{"formula": "Ca2Fe4B4ON", "sg": "Cmmm", "xc": "BEEF-vdW", "atomic volume [A^3/atom]": 11}
{"formula": "AgAu2KSe2", "sg": "C2/m", "xc": "DFT (PBEsol)", "atomic volume [A^3/atom]": 27}